Computed values

pseudowollastonite (CaSiO3) (space group C2/c), (010) surface, ending in 2 O over 2 Si, 4 O, 4 Ca, 4 O, 2 Si, 2 O and Ca4Si2O10, from the bulk band edges / HSE06 / electron affinity χ: 0.83 eV
Rb2SiF6 (space group Fm-3m), (331) surface, ending in 2 F over Rb, from the bulk band edges / r2SCAN / electron affinity χ: 0.42 eV
K2Te3 (space group Pnma), (210)-oriented surface, terminated by KTe over Te, from the bulk band edges / HSE06 / electron affinity χ: 3.03 eV
Ca3WO6 (space group P2_1/c), (001)-oriented surface, terminated by O over O and CaW, from the bulk band edges / r2SCAN / electron affinity χ: 2.66 eV
pyrochlore Lu2Ru2O7, (110)-oriented surface, terminated by half a plane of O over half a plane of LuRu, half a plane of O and LuRuO3, from the bulk band edges / r2SCAN / electron affinity χ: 4.45 eV
WO3 (space group Pbcn), (110) surface, ending in WO0.5 (out of WO) over 0.5 O (out of WO) and 2 O, from the bulk band edges / HSE06 / electron affinity χ: 6.47 eV [observed: WO3 (P21/c): electron affinity 6.4 eV]
Zn2InSbO6 (space group R3), (11-20) surface, ending in O over 2 O, from the bulk band edges / r2SCAN / electron affinity χ: 5.60 eV
double perovskite Sr2InNbO6 (space group P2_1/c), (001)-oriented surface, terminated by O over 2 Sr, from the bulk band edges / r2SCAN / electron affinity χ: 0.29 eV
Pb5ZrTi4O15 (space group Cmm2), (010)-oriented surface, terminated by half a plane of O over PbTiO, 2 O, PbTiO, 2 O and PbZrO, from the bulk band edges / HSE06 / electron affinity χ: 3.29 eV
ScSbTe3 (space group Pnma), (102)-oriented surface, terminated by Te over Sc, from the bulk band edges / HSE06 / electron affinity χ: 4.06 eV
C7H6AgF3N4O3S (space group P21), (100) surface, ending in CO over F, from the bulk band edges / HSE06 / electron affinity χ: 1.12 eV
Sr2ZnO3 (space group Pnma), (001) surface, ending in Zn over O, from the bulk band edges / r2SCAN / electron affinity χ: 1.84 eV